Computed values

layered hexagonal (held flat) AlN with O on 6.25% of anion sites and compensating vacancies on 2.08% of cation sites, clamped to the wurtzite phase's (0001) plane at -1% biaxial strain, Al47N45O3 cell; r2SCAN+rVV10; effective coordination number of Al 3.4; mean bond length of Al 1.796 Å; effective coordination number of N 3.4; mean bond length of N 1.799 Å; effective coordination number of O 2.1; mean bond length of O 1.746 Å
rock salt AlN with Mg on 6.25% of the cation sites and Mo on 2.08% of the cation sites, stress-free, one quasi-random Al44Mg3MoN48 cell; r2SCAN+rVV10; effective coordination number of Al 5.9; mean bond length of Al 2.022 Å; effective coordination number of Mg 6.0; mean bond length of Mg 2.103 Å; effective coordination number of Mo 5.8; mean bond length of Mo 2.006 Å
planar-constrained hexagonal h-AlN with 8.33% of the cations replaced by Zn and 8.33% by Ti, in-plane cell vectors of the wurtzite phase's (0001) plane scaled by +3% biaxial strain, one special quasi-random Al40Zn4Ti4N48 cell; r2SCAN+rVV10; effective coordination number of Al 4.1; mean bond length of Al 1.901 Å; effective coordination number of Zn 4.1; mean bond length of Zn 2.006 Å; effective coordination number of Ti 4.4; mean bond length of Ti 1.944 Å
layered hexagonal (held flat) AlN with Mg on 16.7% of the cation sites and Ti on 16.7% of the cation sites, clamped to the wurtzite phase's (0001) plane at -3% biaxial strain, one quasi-random Al32Mg8Ti8N48 cell; r2SCAN+rVV10; effective coordination number of Al 3.2; mean bond length of Al 1.774 Å; effective coordination number of Mg 3.5; mean bond length of Mg 1.901 Å; effective coordination number of Ti 3.5; mean bond length of Ti 1.845 Å
layered hexagonal phase of Al0.75Sc0.25N with zirconium on 6.25% of the cation sites and a compensating cation-vacancy concentration of 2.08% of those sites, constrained to stay flat, in-plane cell vectors of the wurtzite phase's (0001) plane scaled by +1% biaxial strain, one special quasi-random Al32Sc12Zr3N48 cell; r2SCAN+rVV10; effective coordination number of Al 3.8; mean bond length of Al 1.890 Å; effective coordination number of Sc 4.5; mean bond length of Sc 2.067 Å; effective coordination number of Zr 4.6; mean bond length of Zr 2.065 Å
zb-AlN:Sr,Ge with Sr on 12.5% and Ge on 12.5% of cation sites, zero stress, one Al36Sr6Ge6N48 special quasirandom structure (SQS); r2SCAN+rVV10; effective coordination number of Al 3.9; mean bond length of Al 1.906 Å; effective coordination number of Ge 3.9; mean bond length of Ge 1.886 Å; effective coordination number of Sr 4.0; mean bond length of Sr 2.362 Å
layered hexagonal (held flat) Al0.67Sc0.33N with Zn on 8.33% of the cation sites and Ti on 8.33% of the cation sites, stress-free, one quasi-random Al24Sc16Ti4Zn4N48 cell; r2SCAN+rVV10; effective coordination number of Al 4.4; mean bond length of Al 1.971 Å; effective coordination number of Sc 4.8; mean bond length of Sc 2.116 Å; effective coordination number of Ti 4.7; mean bond length of Ti 1.998 Å
NaCl-type AlN with 16.7% Be and 16.7% Ti substitution on the cation sublattice, zero stress, one Al32Be8Ti8N48 special quasirandom structure (SQS); r2SCAN+rVV10; effective coordination number of Al 5.9; mean bond length of Al 2.017 Å; effective coordination number of Ti 5.7; mean bond length of Ti 2.035 Å; effective coordination number of Be 3.3; mean bond length of Be 1.792 Å
(In, La)-codoped w-AlN with In on 16.7% and La on 16.7% of cation sites, zero stress, one Al32In8La8N48 special quasirandom structure (SQS); r2SCAN+rVV10; effective coordination number of Al 3.9; mean bond length of Al 1.920 Å; effective coordination number of In 4.0; mean bond length of In 2.151 Å; effective coordination number of La 4.1; mean bond length of La 2.356 Å
NaCl-type Al0.67Sc0.33N with 2.08% Zn and 2.08% Ti substitution on the cation sublattice, zero stress, one Al30Sc16TiZnN48 special quasirandom structure (SQS); r2SCAN+rVV10; effective coordination number of Al 5.8; mean bond length of Al 2.070 Å; effective coordination number of Sc 5.9; mean bond length of Sc 2.163 Å; effective coordination number of Zn 5.8; mean bond length of Zn 2.167 Å
rs-AlN doped with 2.08 cation% Ti and 2.08 anion% C, zero stress, one Al47TiCN47 special quasirandom structure (SQS); r2SCAN+rVV10; effective coordination number of Al 6.0; mean bond length of Al 2.021 Å; effective coordination number of Ti 5.7; mean bond length of Ti 2.045 Å; effective coordination number of N 6.0; mean bond length of N 2.022 Å
layered hexagonal (held flat) AlN with Mg on 16.7% of the cation sites and Zr on 16.7% of the cation sites, clamped to the wurtzite phase's (0001) plane at -1% biaxial strain, one quasi-random Al32Mg8Zr8N48 cell; r2SCAN+rVV10; effective coordination number of Al 3.4; mean bond length of Al 1.827 Å; effective coordination number of Mg 3.7; mean bond length of Mg 1.974 Å; effective coordination number of Zr 4.1; mean bond length of Zr 2.029 Å
rock salt AlN with B on 4.17% of the cation sites and Gd on 4.17% of the cation sites, stress-free, one quasi-random Al44B2Gd2N48 cell; r2SCAN+rVV10; effective coordination number of Al 5.7; mean bond length of Al 2.025 Å; effective coordination number of Gd 6.0; mean bond length of Gd 2.246 Å; effective coordination number of B 3.0; mean bond length of B 1.490 Å